Calculated properties

Crystal & Symmetry & System & Method & Remark & Result \\
\hline
[Ti(OH)$_4$(H$_2$O)$_2$](aq) + NH$_3$(aq) = [Ti(NH$_3$)(OH)$_4$(H$_2$O)](aq) + H$_2$O & - & - & PBE0-D3(BJ)/SMD//B3LYP-D4 with 12 explicit outer waters & not checked against measurements, and ωB97M-V/SMD's mean absolute error on binding constants is 2.5 log units; a structure keeps a stray imaginary mode & log_10 K (25 °C) 4.6 \\
a-In-Zn-O (cation ratio In:Zn = 1:5) & - & Zn atom (with a share of the trapped electrons; neighbours O at 1.99, 2.02 and 2.05 Å; nearest metal In at 2.74 Å; 3.77 Å from the defect) at interstitial H (charge -1; as a hydroxyl; nearest metals Zn at 2.4 Å, Zn at 2.5 Å, Zn at 2.7 Å, Zn at 2.8 Å and In at 2.8 Å) & LAK on r²SCAN geometries & such values missed their lab check; a learned potential made the glass; it may ionize in a larger cell; metals trap two of the electrons, and in HSE06 such forms are almost never as stable as charge +1; includes a lasting rearrangement of the glass & ⁶⁷Zn NQCC (C_Q) 14.1 MHz; asymmetry parameter of the nuclear quadrupole interaction 0.10 \\
α-cristobalite SiO2(101) with 4.9 single silanols per nm² & - & reaction O-AlMe(OiPr)* + NH3 → O-AlMe(NH2)* + iPrOH (co-reactant's ligand exchange; following O-H* + AlMe2(OiPr) → O-AlMe(OiPr)* + CH4; the grafted Al is bonded to one O and one OH of the surface), 1.63 nm² cell & transition-state theory on rev-vdW-DF2//r²SCAN+rVV10 & r2SCAN+rVV10 missed its lab check on barriers & log10 k for the surface reaction of the adsorbed reactant (k in s⁻¹, 300 °C) 7.2; log10 k for the surface reaction of the adsorbed reactant (k in s⁻¹, 400 °C) 7.9 \\
zinc-blende-type AlN alloyed with Li and Ti at cation fractions of 2.08% and 4.17%, respectively & - & fully relaxed Al$_{45}$Ti$_2$LiN$_{48}$ supercell, one special quasi-random structure & r²SCAN+rVV10 & - & effective coordination number of nitrogen 4.0; average bond distance of N to its bonded neighbors 1.893 Å \\
the reaction Ni(tmeda)Cl2* + Si* → Ni(tmeda)Cl* + SiCl* on Ni/Si-terminated NiSi(010) (axes b < a < c) & - & tmeda: tetramethylethylenediamine & harmonic transition-state theory on rev-vdW-DF2 & this method missed its lab check on barriers; only an estimate, as no saddle converged; further bonds break past the saddle & log10 of the site-normalized backward rate constant in s⁻¹ at unit coverages, 300 °C 4.8 \\
AlN (aluminum nitride) & - & substitutional lithium on the aluminum site adjacent to substitutional scandium on the aluminum site, charge +1, spin 3/2, about Cs symmetry, nucleus: N with 3 Al at 1.89 to 1.92 Å and 1 Li at 2.07 Å, 3.53 Å from the atom with the most spin, mean of 2 alike & HSE & - & p-projected spin magnetization within the atom's PAW sphere 0.479 electrons \\
monoclinic HfO$_2$ & P2$_1$/c, no. 14 & substitutional aluminum on the hafnium site adjacent to substitutional tin on the hafnium site, ground-state configuration in each charge state & DD-r²SCAN & not checked against measurements & ε(-/3-) − E$_v$ 5.14 eV; ∂(ε(-1/-3) − E$_{VBM}$)/∂P 55 meV/GPa; pressure derivative of the (-1/-3) level depth below the conduction-band minimum -47 meV/GPa \\
a-SnO$_2$ & - & reaction Sn-O + CH3OH → Sn-OCH3 + H-O of one molecule with one Sn-O bond, a single typical 2.11 Å bond between the attacked Sn (bound to 6 O) and the leaving O (bound to 3 Sn, angles to the bond 104° and 104°) & r²SCAN+rVV10 & a learned potential made the glass & calculated band gap at Γ of the host cell before the molecule is added 1.21 eV \\
MgAl2O4 spinel & Fd-3m & Pb on Mg's site & r²SCAN with HSE06 band edges & spin-orbit coupling matters here, and is left out; the host's gap may be too narrow & ε(2+/+) − E$_v$ 2.56 eV; E$_c$ − ε(2+/+) 4.62 eV; ε(+/0) − E$_v$ 3.40 eV; donor ionization energy (+/0) 3.79 eV \\
amorphous 1:3:6 indium-gallium-zinc oxide & - & Zn atom (bonded to 4 O; 2.65 Å from the defect) at interstitial H (charge +1; as a hydroxyl; nearest metals Zn at 2.3 Å, Zn at 2.4 Å, Zn at 2.5 Å, Zn at 2.6 Å and In at 2.8 Å) & r²SCAN & not checked against measurements; a learned potential made the glass; includes a lasting rearrangement of the glass; without the cell's charged background, about 0.2 eV higher per unit of positive charge; with the core hole its sign may differ & initial-state contribution to the Zn 1s binding energy shift from the average over Zn atoms in the defect-free film 0.07 eV; initial-state Zn 1s core-level binding energy shift relative to the same atom in the defect-free structure -0.29 eV \\
C segregant at the coincidence interface between Rh(111) and β-Si$_3$N$_4$(0001) & - & areal solute density 1/1.56 nm⁻², commensurate 25:3 surface cells, θ = 30°, ε(Si$_3$N$_4$) = 2%, 2% & r²SCAN & not checked against measurements; an idealized interface, with no sites tried inside the Si3N4; the host has moments that may be an artifact; the fracture surfaces are metastable; includes a transfer of charge that parted faces wouldn't have & interstitial-solute segregation energy to the Si$_3$N$_4$ fracture surface from bulk rhodium (negative for favorable segregation) 0.29 eV \\
amorphous 10:1:1 indium-gallium-zinc oxide & - & In atom (bonded to 6 O at 2.10 to 2.28 Å), quenched structure 6, no defects & HSE06 on r²SCAN geometries & such values missed their lab check, which had only other elements; a learned potential made the glass; the sign means little, as η is near 1 & ¹¹⁵In NMR quadrupolar coupling parameter C_Q -188 MHz \\
Ti$_2$CN & I4$_1$/amd, no. 141 & interstitial nickel, chemically ordered alloy & r²SCAN & - & Bader charge on Ni 0.20 e; magnetic moment on the Ni atom 0 μB; trace of the relaxation volume tensor 16.0 Å3; minimum Ni-C distance 1.92 Å; minimum Ni-N distance 1.92 Å; minimum Ni-Ti distance 2.16 Å \\
BN & F-43m & Cr on B's site, charge -2, spin 5/2, about Td symmetry, nucleus: N with 4 B at 1.53 to 1.58 Å, 4.0 Å from the atom with the most spin, mean of 12 alike & DD-PBE0 on HSE06 geometries & - & ¹⁴N Fermi contact hyperfine constant 2.03 MHz; axial part b of the ¹⁴N hyperfine interaction (A∥ = a$_{iso}$ + 2b) 0.15 MHz; e²Qq/h (¹⁴N) -0.63 MHz; Voronoi spin population of the atom 0.010 electrons \\
a-In-Ga-O (cation ratio In:Ga = 1:2) & - & O atom (of a hydroxyl; neighbours Ga at 2.03 Å (which has 5 O), Ga at 2.03 Å (5 O), In at 2.15 Å (6 O); H at 0.971 Å; 0.97 Å from the defect) at an O vacancy holding two H (charge +2; as one H on metal and a hydroxyl; the missing O was bonded to 2 In and 1 Ga; nearest metals Ga at 1.9 Å, In at 2.7 Å, Ga at 3.0 Å, Ga at 3.2 Å and In at 3.4 Å) & HSE06 ΔSCF on r²SCAN geometries & a learned potential made the glass; without the cell's charged background, about 0.2 eV higher per unit of positive charge & O 1s XPS binding energy shift vs. the mean over O atoms in the defect-free film 1.59 eV \\
InP (indium phosphide) & - & interstitial platinum, uncharged defects, concentration 1×10^20 cm^-3 & r²SCAN + T-matrix and Boltzmann transport & this method missed its lab check; rough, as an atom is too loosely held to be harmonic & phonon thermal conductivity at 300 K with mean free paths limited to 20 nm by boundary scattering 3.04 W m⁻¹ K⁻¹; phonon thermal conductivity at 300 K with mean free paths limited to 100 nm by boundary scattering 5.25 W m⁻¹ K⁻¹; phonon thermal conductivity at 300 K with mean free paths limited to 1000 nm by boundary scattering 7.35 W m⁻¹ K⁻¹ \\
amorphous 1:4:1 indium-gallium-zinc oxide & - & O atom (bonded to 1 In and 2 Ga at 1.84 to 2.14 Å), quenched structure 4, no defects & HSE06 on r²SCAN geometries & such values missed their lab check; a learned potential made the glass & ¹⁷O quadrupole coupling constant (C_Q) 3.39 MHz \\
a-Ga-Zn-O (cation ratio Ga:Zn = 5:1) & - & O atom (bonded to 1 Ga and 2 Zn; 3.92 Å from the defect) at interstitial H (charge +1; as a hydroxyl; nearest metals Ga at 2.3 Å, Zn at 2.3 Å, Ga at 2.6 Å, Ga at 2.7 Å and Ga at 2.8 Å) & LAK on r²SCAN geometries & such values missed their lab check; a learned potential made the glass; includes a lasting rearrangement of the glass & ¹⁷O quadrupole coupling constant (C_Q) 4.95 MHz \\
NH$_2$/Ir(111) precovered with hfac at a density of 1.9 nm⁻² & - & 1.61 nm² cell, hfac: hexafluoroacetylacetonate & optB88-vdW//rev-vdW-DF2 & the same calculation in rev-vdW-DF2 missed its lab check on clean surfaces; the layer rearranges into a higher form than its reference, and a lower one may exist; the clean surface's cell may differ in width & ΔΔE_ads vs. clean surface (positive = weaker binding) -0.08 eV \\
amorphous Ga2O3 & - & Ga atom (bonded to 5 O; to 4 O without the defect; 3.73 Å from the defect) at an O vacancy holding one H (charge -1; as H on metal; the missing O was bonded to 3 Ga; nearest metals Ga at 1.6 Å, Ga at 1.9 Å, Ga at 2.1 Å, Ga at 3.2 Å and Ga at 3.4 Å) & r²SCAN & such values missed their lab check; a learned potential made the glass; metals trap two of the electrons & ⁷¹Ga NMR quadrupolar coupling parameter C_Q -32.6 MHz; asymmetry parameter of the nuclear quadrupole interaction 0.37 \\
Al$_2$O$_3$ (amorphous) on Ga$_2$O$_3$($\bar{2}$01) (β phase) & - & O atom (bonded to 3 Ga at 1.88 to 1.97 Å; 4.8 Å from the defect's centre; 1.4 Å into the β-Ga2O3 from the interface) at an O vacancy (charge 0; 6.0 Å into the β-Ga2O3 from the interface) in a stack & HSE & one small model of the interface; the glass has partly ordered & q_O (IAO, ground state) -0.77 e \\
Si nitride Si-N bond cleavage by HF$_2$⁻ (Si(OH)$_3$-NHSiH$_3$ cluster, aqueous phase) & - & no further explicit waters, etchant at 1 mol/L, associative path & DLPNO-CCSD(T)/CBS//B3LYP-D4 plus ωB97M-V/SMD solvation & this method missed its lab check; with so few waters the separated reactants lie too high, so the etchant seems too reactive & relative free energy of the product complex (PC) at 25 °C, with the sum of the isolated reactants set to zero -52.3 kJ mol⁻¹ \\
Si dangling bond back-bonded to three O atoms near the interface of SiO$_2$ on the polar (0001) and (000-1) faces of 4H-SiC & - & 4.6 Å into the amorphous SiO2 from interface 1, the Si face, (0001), of 4H-SiC against SiO2, total charge 0, reaction: Si• + H2S → Si-SH + H & r²SCAN & one path at one site in one model; only H's modes are counted; not checked against measurements & ZPE(TS) − ZPE(initial state), H isotope -0.181 eV; ZPE correction to E$_a$,fwd with D in place of H -0.128 eV; zero-point shift of the backward barrier, protium -0.001 eV; ΔZPE‡_rev (D) -0.001 eV; ZPE correction to ΔE$_{rxn}$ with ordinary hydrogen (protium) -0.180 eV; ZPE correction to the reaction energy (D) -0.127 eV \\
HF$_2$⁻-induced Si-O bond cleavage of the Si(CH$_2$OH)(OH)$_2$-OSiH$_3$ cluster (low-k film or silane monolayer model) in aqueous solution & - & associative pathway, 3 additional explicit waters, etchant concentration 1 mol/L & B3LYP-D4/C-PCM & this method missed its lab check & Gibbs free energy increase at 25 °C between the two points that define the ωB97M-V barrier 54.7 kJ mol⁻¹ \\
polar orthorhombic (Pca21) HfO2 with Y on 12.5% of the cation sites and Mo on 6.25% of the cation sites & - & stress-free, one quasi-random Hf26Y4Mo2O64 cell, uniform polarization reversal through the tetragonal structure & r²SCAN+rVV10 & not checked against measurements; probably an upper bound & activation barrier for ferroelectric switching 37.1 meV per formula unit \\
TiC (titanium carbide) & Fm$\bar{3}$m, no. 225 & V_Ti–Cl complex, 5 Ti and 6 C around the Cl atom, C of the host moved out of lattice position & r²SCAN & rough, from a coarse k-mesh & trace of the relaxation volume tensor 6.7 Å3 \\
gas-phase dissociation PdMe2(PMe3) → PdMe(PMe3) + CH3 & - & - & r²SCAN-D4//ωB97X-D3(BJ) & not checked against measurements & dissociation energy at 0 K 1.98 eV \\
gas-phase silylation Mo(CH2CHCH2)Cp(CO)2 + SiHCl3 → Mo(SiCl3)Cp(CO)2 + CH3CHCH2 & - & - & PBE0-D3(BJ)//ωB97X-D3(BJ) & not checked against measurements; DFT didn't confirm the whole path; part of the path wasn't followed, so the barrier may be higher & enthalpy of the singlet transition state relative to the separated reactants at 298 K 72.4 kJ mol⁻¹ \\
4H-SiC & P63mc & B on C's site next to Mg on Si's site, on the quasi-cubic site of C and the quasi-cubic site of Si, net spin 0 μB at charge -1 and 1 μB at charge -2, in a metastable form at charge -1 & HISS & such values missed their lab check & FWHM at 0 K of the luminescence from electron capture by a centre of charge -1 0.46 eV; emission linewidth at 0 K for hole capture by the -2 charge state 0.43 eV \\
gaseous 1,2,4,5-C6H2F4 & - & name: 1,2,4,5-tetrafluorobenzene & CCSD(T)//ωB97X-D3(BJ) & not checked against measurements; the ion is at best metastable & VDE (anion) 0.23 eV \\
ordered In$_{0.25}$Al$_{0.75}$As & P$\bar{4}$3m, no. 215 & substitutional tellurium on the arsenic site, chemically ordered alloy & HSE06 + a hydrogenic model with r²SCAN's band mass & this method missed its lab check & ε(+/0) − E$_v$ 2.10 eV; donor ionization energy (+/0) 0.06 eV \\
adsorbed Mo(PF$_3$)$_6$ on Si-terminated Mo$_5$Si$_3$(110) & - & - & rev-vdW-DF2 & - & adsorption zero-point energy difference, adsorbed minus free state 0.02 eV; net Bader charge of the adsorbate -0.11 e; change in work function due to adsorption of one adsorbate per 1.68 nm² -0.06 eV; top harmonic vibrational frequency of the adsorbed species 912 cm⁻¹ \\